Within PET-OMat-S (machine-learned potential), AuGeAs2 [C2/m] (+0.75% biaxial strain in the (010) plane) is found to have a wavenumber of the lowest-lying optical phonon at the Brillouin zone centre (negative if imaginary) of -30.39 cm^-1.
Within rVV10, GaSbSeTe2 [Cm] is found to have a V/N of 31.4 Å³ per atom.